First-principles data

At the PBEsol+DMFT level, Al6 Sc1 Ti1 in P4/mmm, tetragonal shows a maximum long-time d-shell magnetic moment in the paramagnetic phase of 0.117 μB and a maximum equal-time d-shell moment of 1.653 μB. According to r2SCAN+rVV10, substitutional platinum on the gallium site (Pt(Ga)) in MAX-phase Ti2GaC (site fraction 1/8) has a substitutional energy of 0.2 eV. At the mBEEF level, HfZr2Cu in P4/mmm shows a DOS within ~0.2 eV of EF of 0.784 states/eV per atom and an average vF of 2.863 10⁵ m/s. At the DFT (PBEsol) level, substitutional antimony on the germanium site (Sb(Ge)) in Ge1 La3 S2 in P-3m1, trigonal (site fraction 1/4) shows a substitutional energy of -0.8 eV. At the TPSS level, Na1 O3 Ru1 in C2/m, monoclinic (remark: doubtful: it includes the strain energy of another functional's geometry) shows an enthalpy of formation of -1.2 eV/atom. At the MS0 level, the (100) surface plane of La2 Pd2 Sn1 in P4/mbm, tetragonal (11.7 Å slab) shows a DOS within ~0.2 eV of EF of 0.516 states/eV per atom. At the DFT-LDA level, Al1 As2 Ga3 P2 in I4/mmm, tetragonal shows a DOS within ~0.4 eV of EF of 0.472 states/eV per atom. According to optPBE-vdW, neutral antisite tantalum on the nickel sublattice (Ta(Ni)) in Ni3 Ta1 in Pm-3n, cubic (32-atom simulation cell) has a DOS within ~0.4 eV of EF of 0.672 states/eV per atom. At the HSE06+D3(BJ) level, Te4 Ti1 Zr1 in P2/m, monoclinic shows a DOS within ~0.4 eV of EF of 0.271 states/eV per atom. At the r2SCAN meta-GGA level, substitutional arsenic on the nitrogen site (As(N)) (site 2 of 2) in C1 N1 Nb2 in P-6m2, hexagonal (site fraction 1/12) shows an a-axis length of 3.032 Å, a length of lattice vector c of 17.35 Å, a mean distance between the dopant and its 6 nearest neighbours of 2.404 Å and a change in average atomic volume of 2.737 %. At the r2SCAN meta-GGA level, substitutional boron on the silicon site (B(Si)) (site 1 of 7) in Si13 Sn1 in Imm2, orthorhombic (site fraction 1/26) shows an a-axis length of 3.834 Å, a length of lattice vector b of 27.15 Å, a length of lattice vector c of 5.475 Å, a mean distance between the dopant and its 4 nearest neighbours of 2.086 Å and a change in average atomic volume of -3.227 %. According to r2SCAN meta-GGA, a neutral Ti-on-Pt antisite in Ti2PtNiAl2 in P-6m2 (36-atom cell) has a DOS within ~0.4 eV of EF of 0.734 states/eV per atom.